DFT results

| Compound | Symmetry | Case | Functional | Remark | Result |
|---|---|---|---|---|---|
| wurtzite GaN | - | Cd-Sc pair (CdGa–ScGa), charge -1, atom: Sc with 4 N at 2.01 to 2.08 Å, part of the defect | r²SCAN | - | ground-state q$_{Bader}$(Sc) 1.86 e |
| Co | P6$_{3}$/mmc | brittle cleavage along a (0001) sheet of La solutes occupying Co lattice sites, La coverage 4.78 atoms nm⁻² or 1 per 4 primitive 1×1 cells, no net cell charge, cleavage through a 1.98 Å interlayer gap | PBEsol | not checked against measurements | energy per unit cross-sectional area to cleave into two relaxed surfaces 1.855 J/m² |
| neutral complex [Ce(C$_{4}$H$_{4}$O$_{6}$)(OH)(H$_{2}$O)$_{5}$] in water | - | distorted pentagonal bipyramidal, doublet, ligand bound by 1 carboxyl O, protonated at alcohol O ×2; ligand, in any protonation state: L-tartrate | B3LYP-D4/C-PCM with no outer waters | - | r(Ce–O_carboxyl) 2.473 angstrom; bond length R(Ce–OH) 2.196 angstrom; shortest Ce–OH2 bond length 2.575 angstrom; longest Ce–O(H2O) bond 2.635 angstrom |
| amorphous In-Ga-Zn oxide (In:Ga:Zn = 3:1:1) | - | Zn atom (bonded to 4 O at 1.94 to 2.02 Å), defect-free, quenched sample 5 | r²SCAN | such values missed their lab check; a learned potential made the glass | ⁶⁷Zn quadrupole coupling constant (C_Q) 24.2 MHz; electric field gradient asymmetry parameter 0.60 |
| amorphous 2:3:1 indium-gallium-zinc oxide | - | O atom (bonded to 1 In and 2 Ga; 3.42 Å from the defect) at an O vacancy (charge +2; the missing O was bonded to 1 In and 2 Ga; nearest metals In at 2.0 Å, Ga at 2.3 Å, Ga at 2.5 Å, Ga at 3.5 Å and Ga at 3.7 Å) | HSE06 on r2SCAN geometries | such values missed their lab check; a learned potential made the glass; includes a lasting rearrangement of the glass | ¹⁷O QCC (C_Q) 5.97 MHz |
| reaction Ir(CH$_{2}$CHCH$_{2}$)(CO)$_{3}$* + O* → Ir(CH$_{2}$CHCH$_{2}$)(CO)$_{2}$* + CO$_{2}$* on Ir(211) precovered with 7.7 O per nm² | - | surface cell area 1.82 nm² | RPBE//rev-vdW-DF2 | the barrier may be too high, as the path starts above the reactants' lowest state; a lower path, on which other bonds change too, may exist; the clean surface's cell may differ in width | coverage-induced shift of the transition-state energy from its clean-surface value, both relative to the gas phase 4.12 eV |
| amorphous 10:1:1 indium-gallium-zinc oxide | - | In atom (bonded to 6 O; 3.72 Å from the defect) at interstitial H (charge -1; as a hydroxyl; nearest metals In at 2.5 Å, In at 2.7 Å, In at 2.8 Å, Ga at 2.8 Å and Ga at 2.9 Å) | r²SCAN | not checked against measurements; a learned potential made the glass; it may ionize in a larger cell; metals trap two of the electrons, and in HSE06 such forms are almost never as stable as charge +1; without the cell's charged background, about 0.2 eV higher per unit of positive charge; with the core hole its sign may differ | initial-state In 1s core-level binding energy shift relative to the In average in the defect-free film -0.72 eV; defect-induced initial-state shift in the In 1s binding energy of the same atom -0.24 eV |
| bare Mo(110) | - | band of the C-H stretch of CH bonded to two C and two Mo (the lower in wavenumber of 2 such; one mode per cell) at the reacting site after the step aniline → NHPh* + H* (aniline dissociates at a bond to H), 1.1 nm² cell | r2SCAN+rVV10 | such values missed their lab check in r2SCAN+rVV10; the product may have lower forms | harmonic vibrational wavenumber ν̃ 2913 cm-1; 0→1 transition wavenumber (Morse oscillator estimate) 2768 cm-1; ω$_{harm}$ (D in place of H) 2146 cm-1 |